DFT results

Q: What does ωB97X-D3(BJ) give for the gas-phase reaction Hf(N(CH3)2)4 + SiH(NH2)3 → HfH(N(CH3)2)3 + Si(NH2)3(N(CH3)2) (second reactant: a molecular model of a hydride on nitride; surface modeled: silicon nitride)?
A: The length of the reacting Hf–N bond in the first reactant is 2.05 Å, the Hf–N Mayer bond order in the first reactant (reacting bond) is 1.04, the Hirshfeld atomic charge on hafnium in reactant 1 is 0.70 e, the bond distance d(Si–H) (reactant 2, reacting bond) is 1.49 Å, the BO_Mayer(Si–H) of the reacting bond in reactant 2 is 0.95 and the Si Hirshfeld charge (reactant 2) is 0.42 e.

Q: What does ωB97X-D3(BJ) give for the transition state of the gas-phase reaction Hf(N(CH3)2)3Cp + SiH(NH2)3 → HfH(N(CH3)2)2Cp + Si(NH2)3(N(CH3)2) (singlet path, step 1 of 2; second reactant: a molecular model of a hydride on nitride; surface modeled: silicon nitride)?
A: The r(Hf–N) of the scissile bond is 2.14 Å, the hafnium-nitrogen bond order from Mayer analysis for the bond that the reaction breaks is 0.72, the r(Si–H) of the scissile bond is 1.49 Å, the silicon-hydrogen bond order from Mayer analysis for the bond that the reaction breaks is 0.76, the separation of the hafnium and hydrogen atoms between which the reaction forms a bond is 2.24 Å and the Mayer bond order of the new Hf–H bond made by the reaction is 0.17.

Q: What does ωB97X-D3(BJ) give for gaseous Hf(NMe2)2⁻ (doublet, anion of: bis(dimethylamido)hafnium) (remark: more diffuse functions might bind the anion more; the ion is at best metastable)?
A: The distance from central Hf to ligand N is 2.091 Å and the N–Hf–N valence angle is 130 °.

Task: estimate the B3LYP-D4/C-PCM result for the second transition state in the aqueous cleavage of the Hf-N bond of Hf(NH2)3-NHHf(NH2)3 (a cluster model of a nitrogen-rich nitride of Hf) by F⁻ (3 further explicit waters, etchant at 1 mol/L, a path on which the metal first binds the new group; at this point: Hf-N breaks).
Answer: Hf–N distance to the leaving group 3.249 Å and magnitude of the imaginary wavenumber 94 cm^-1

Task: estimate the ωB97X-D3(BJ) result for the gas-phase conversion of HfI4 to Hf(NH2NH)I3 via protonolysis by N2H4 with release of HI.
Answer: length of the new hafnium–nitrogen bond in the first reaction product 1.99 Å, Mayer bond order between the newly bonded Hf and N atoms in the first product 1.49, charge on Hf in the first product from Hirshfeld population analysis 0.47 e, newly formed H–I bond distance in product 2 1.61 Å and H–I Mayer bond order in the second product (new bond) 0.99

Q: What does PBE0-D3(BJ) give for gaseous Hf(NMe2)(OH)3?
A: The Hf-N bond length (central atom to ligand) is 2.021 Å, the Hf-O bond length (central atom to ligand) is 1.931 Å, the partial charge on the central Hf from IAO population analysis is 1.59 e and the Q_Bader of the central Hf is 2.65 e.

Q: What does B3LYP-D4/C-PCM give for the first transition state in the aqueous cleavage of the Hf-N bond of Hf(NH2)3-NHHf(NH2)3 (a cluster model of a nitrogen-rich nitride of Hf) by HF (3 further explicit waters, etchant at 1 mol/L, a path on which the metal first binds the new group; at this point: Hf-F forms)?
A: The Hf–N distance to the leaving group is 2.272 Å, the magnitude of the imaginary wavenumber is 80 cm^-1, the forming Hf–F bond distance is 3.320 Å and the angle θ between the incipient bond and the bond to the leaving group (LG) is 91 °.

Q: What does ωB97X-D3(BJ) give for gaseous Hf(NCO)⁻ (triplet, anion of: (isocyanato)hafnium)?
A: The R_Hf–N is 2.142 Å.

Task: estimate the ωB97X-D3(BJ) result for gaseous Hf(NMe2)2(OH) (name: bis(dimethylamido)(hydroxo)hafnium).
Answer: distance from central Hf to ligand N 2.034 Å, R_Hf–O 1.946 Å, N–Hf–N valence angle 122 °, θ_min(N–Hf–O) 116 ° and largest N–Hf–O bond angle 123 °

Task: estimate the ωB97X-D3(BJ) result for the gas-phase reaction HfCpCl3 + Si(NH2)(OSiH3)3 → Hf(NH2)Cl3 + Si(OSiH3)3(cyclo[CHCHCHCHCH]) (second reactant: a molecular model of an amino group on oxide; surface modeled: silicon oxynitride).
Answer: length of the new hafnium–nitrogen bond in the first reaction product 2.00 Å, Mayer bond order between the newly bonded Hf and N atoms in the first product 1.21, charge on Hf in the first product from Hirshfeld population analysis 0.70 e, newly formed Si–C bond distance in product 2 1.87 Å, Si–C Mayer bond order in the second product (new bond) 0.98 and Hirshfeld charge of the reaction-site Si atom in the second product 0.56 e

Q: What does ωB97X-D3(BJ) give for gaseous Hf(NEtMe)⁺ (singlet, cation of: (ethylmethylamido)hafnium)?
A: The R_Hf–N is 1.907 Å.

Task: estimate the B3LYP-D4/C-PCM result for the first intermediate in the aqueous cleavage of the Hf-N bond of Hf(NH2)3-NHHf(NH2)3 (a cluster model of a nitrogen-rich nitride of Hf) by H3PO4 (3 further explicit waters, etchant at 1 mol/L, a path on which the metal first binds the new group; at this point: with the bond whole and a new group other than water on the metal).
Answer: Hf–N distance to the leaving group 2.062 Å

Q: What does B3LYP-D4/C-PCM give for the third transition state in the aqueous cleavage of the Hf-N bond of Hf(NH2)3-NHHf(NH2)3 (a cluster model of a nitrogen-rich nitride of Hf) by HF2⁻ (3 further explicit waters, etchant at 1 mol/L, a path on which the metal first binds the new group; at this point: H transfer)?
A: The Hf–N distance to the leaving group is 2.445 Å and the magnitude of the imaginary wavenumber is 852 cm^-1.

Q: What does ωB97X-D3(BJ) give for the gas-phase reaction Hf(MeCp)2(CH3)2 + Si(NH2)4 → Hf(NHSi(NH2)3)(MeCp)(CH3)2 + MeCpH (second reactant: a molecular model of an amino group; surface modeled: silicon nitride; MeCpH: 1-methylcyclopentadiene) (remark: the new group bends back onto the metal, which a surface may not allow)?
A: The length of the new hafnium–nitrogen bond in the first reaction product is 2.10 Å, the Mayer bond order between the newly bonded Hf and N atoms in the first product is 0.91 and the charge on Hf in the first product from Hirshfeld population analysis is 0.59 e.

Q: What does B3LYP-D4/C-PCM give for the first intermediate in the aqueous cleavage of the Hf-N bond of Hf(NH2)3-NHHf(NH2)3 (a cluster model of a nitrogen-rich nitride of Hf) by HF2⁻ (3 further explicit waters, etchant at 1 mol/L, a path on which the metal first binds the new group; at this point: with the bond whole and a new group other than water on the metal)?
A: The Hf–N distance to the leaving group is 2.317 Å.

Q: What does ωB97X-D3(BJ) give for gaseous Hf(NMe2)3(OEt) (name: tris(dimethylamido)(ethoxo)hafnium)?
A: The distance from central Hf to ligand N is 2.041 Å, the R_Hf–O is 1.954 Å, the N-Hf-N bond angle (min.) is 107 °, the largest N–Hf–N bond angle is 109 ° and the N–Hf–O valence angle is 111 °.

Task: estimate the B3LYP-D4/C-PCM result for the second transition state in the aqueous cleavage of the Hf-N bond of Hf(OH)3-NH2 (a cluster model of the oxidised surface of a nitride of Hf) by HF with H3O⁺ (3 further explicit waters, etchant at 1 mol/L, its parts already together, a path on which the metal first binds the new group; at this point: Hf-N breaks).
Answer: Hf–N distance to the leaving group 3.181 Å and magnitude of the imaginary wavenumber 123 cm^-1

Task: estimate the ωB97X-D3(BJ) result for the gas-phase reaction Hf(N(CH3)2)3Cp + SiH3NHSiH3 → Hf(N(SiH3)2)(N(CH3)2)2Cp + HN(CH3)2 (second reactant: a molecular model of an imide bridge; surface modeled: silicon nitride).
Answer: length of the new hafnium–nitrogen bond in the first reaction product 2.09 Å, Mayer bond order between the newly bonded Hf and N atoms in the first product 0.88, charge on Hf in the first product from Hirshfeld population analysis 0.64 e, newly formed H–N bond distance in product 2 1.01 Å and H–N Mayer bond order in the second product (new bond) 0.98

Task: estimate the PBE0-D3(BJ) result for gaseous Hf(NiPr2)(OMe)3.
Answer: Hf-N bond length (central atom to ligand) 2.052 Å, shortest center-to-ligand Hf-O distance 1.912 Å, d_max(Hf-O), center to ligand 1.923 Å, partial charge on the central Hf from IAO population analysis 1.51 e and Q_Bader of the central Hf 2.63 e

Q: What does B3LYP-D4/C-PCM give for the second transition state in the aqueous cleavage of the Hf-N bond of Hf(OH)3-NHHf(OH)3 (a cluster model of the oxidised surface of a nitride of Hf) by H2O2 (keeping its O-O bond) (3 further explicit waters, etchant at 1 mol/L, a path on which the metal first binds the new group; at this point: Hf-O forms and H transfer)?
A: The Hf–N distance to the leaving group is 2.356 Å, the magnitude of the imaginary wavenumber is 601 cm^-1, the forming Hf–O bond distance is 2.165 Å and the angle θ between the incipient bond and the bond to the leaving group (LG) is 84 °.

Task: estimate the B3LYP-D4/C-PCM result for the intermediate in the aqueous cleavage of the Hf-N bond of Hf(NH2)3-NHHf(NH2)3 (a cluster model of a nitrogen-rich nitride of Hf) by HF (3 further explicit waters, etchant at 1 mol/L, a path on which the metal first binds the new group; at this point: with the bond whole and a new group other than water on the metal).
Answer: Hf–N distance to the leaving group 2.289 Å

Q: What does PBE0-D3(BJ) give for gaseous Hf(NCO)4?
A: The Hf-N bond length (central atom to ligand) is 2.006 Å, the partial charge on the central Hf from IAO population analysis is 1.60 e and the Q_Bader of the central Hf is 2.65 e.

Q: What does ωB97X-D3(BJ) give for the gas-phase reaction Hf(MeCp)2(CH3)2 + SiH3NHSiH3 → Hf(N(SiH3)2)(MeCp)2(CH3) + CH4 (second reactant: a molecular model of an imide bridge; surface modeled: silicon nitride)?
A: The length of the new hafnium–nitrogen bond in the first reaction product is 2.10 Å, the Mayer bond order between the newly bonded Hf and N atoms in the first product is 0.83, the charge on Hf in the first product from Hirshfeld population analysis is 0.57 e, the newly formed H–C bond distance in product 2 is 1.10 Å and the H–C Mayer bond order in the second product (new bond) is 1.00.

Q: What does ωB97X-D3(BJ) give for the gas-phase reaction Hf(CH3)2Cp2 + cyclo[NHSiH2NHSiH2] → Hf(cyclo[NSiH2NHSiH2])(CH3)Cp2 + CH4 (second reactant: a molecular model of a silazane ring of two Si; surface modeled: silicon nitride)?
A: The length of the new hafnium–nitrogen bond in the first reaction product is 2.06 Å, the Mayer bond order between the newly bonded Hf and N atoms in the first product is 0.97, the charge on Hf in the first product from Hirshfeld population analysis is 0.56 e, the newly formed H–C bond distance in product 2 is 1.10 Å and the H–C Mayer bond order in the second product (new bond) is 1.00.

Task: estimate the ωB97X-D3(BJ) result for the gas-phase reaction Hf(CH3O)(MeCp)2(CH3) + SiH3NHSiH3 → Hf(N(SiH3)2)(CH3O)(MeCp)(CH3) + MeCpH (second reactant: a molecular model of an imide bridge; surface modeled: silicon nitride; MeCpH: 1-methylcyclopentadiene).
Answer: length of the new hafnium–nitrogen bond in the first reaction product 2.07 Å, Mayer bond order between the newly bonded Hf and N atoms in the first product 0.86, charge on Hf in the first product from Hirshfeld population analysis 0.67 e, newly formed H–C bond distance in product 2 1.11 Å and H–C Mayer bond order in the second product (new bond) 0.92

Q: What does ωB97X-D3(BJ) give for the gas-phase reaction HfI4 + SiH3NHSiH3 → Hf(N(SiH3)2)I3 + HI (second reactant: a molecular model of an imide bridge; surface modeled: silicon nitride) (remark: the new group bends back onto the metal, which a surface may not allow)?
A: The length of the new hafnium–nitrogen bond in the first reaction product is 2.00 Å, the Mayer bond order between the newly bonded Hf and N atoms in the first product is 1.08 and the charge on Hf in the first product from Hirshfeld population analysis is 0.49 e.

Q: What does ωB97X-D3(BJ) give for an intermediate of the gas-phase ligand exchange Hf(N(CH3)2)4 + BH3 → HfH(N(CH3)2)3 + BH2N(CH3)2 (singlet, with both the old and the new bonds)?
A: The r(Hf–N) of the scissile bond is 2.27 Å, the hafnium-nitrogen bond order from Mayer analysis for the bond that the reaction breaks is 0.49, the r(B–H) of the scissile bond is 1.25 Å, the boron-hydrogen bond order from Mayer analysis for the bond that the reaction breaks is 0.76, the separation of the hafnium and hydrogen atoms between which the reaction forms a bond is 2.27 Å and the Mayer bond order of the new Hf–H bond made by the reaction is 0.17.

Task: estimate the B3LYP-D4/C-PCM result for the intermediate in the aqueous cleavage of the Hf-N bond of Hf(OH)3-NHHf(OH)3 (a cluster model of the oxidised surface of a nitride of Hf) by HF (3 further explicit waters, etchant at 1 mol/L, a path on which the metal first binds the new group; at this point: with the bond whole and a new group other than water on the metal).
Answer: Hf–N distance to the leaving group 2.291 Å, interatomic distance between Hf and F in the new bond 2.012 Å and new bond–leaving group bond angle 158 °

Q: What does ωB97X-D3(BJ) give for gaseous Hf(NHMe)(OMe)3⁻ (doublet, anion of: trimethoxo(methylamido)hafnium) (remark: the ion is at best metastable)?
A: The R_Hf–N is 2.084 Å, the smallest hafnium–oxygen internuclear separation (central atom to ligand) is 1.982 Å, the largest Hf–O separation between centre and ligand is 2.002 Å, the θ_min(N–Hf–O) is 91 °, the largest N–Hf–O bond angle is 117 ° and the O-Hf-O bond angle (min.) is 95 °.

Task: estimate the ωB97X-D3(BJ) result for the gas-phase reaction Hf(N(CH3)2)3Cp + cyclo[CH2SiH2CH2SiH2] → Hf(CH2SiH2CH2SiH2N(CH3)2)(N(CH3)2)2Cp (second reactant: a molecular model of a carbosilane ring of two Si; surface modeled: a low-k organosilicate).
Answer: length of the reacting Hf–N bond in the first reactant 2.05 Å, Hf–N Mayer bond order in the first reactant (reacting bond) 1.04, Hirshfeld atomic charge on hafnium in reactant 1 0.63 e, bond distance d(Si–C) (reactant 2, reacting bond) 1.89 Å, BO_Mayer(Si–C) of the reacting bond in reactant 2 1.03 and reaction-site Si charge in the second reactant from Hirshfeld population analysis 0.34 e

Q: What does ωB97X-D3(BJ) give for gaseous Hf(NMe2)2(NEtMe)⁻ (singlet, anion of: bis(dimethylamido)(ethylmethylamido)hafnium) (remark: more diffuse functions might bind the anion more)?
A: The distance from central Hf to ligand N is 2.079 Å, the N-Hf-N bond angle (min.) is 112 ° and the largest N–Hf–N bond angle is 127 °.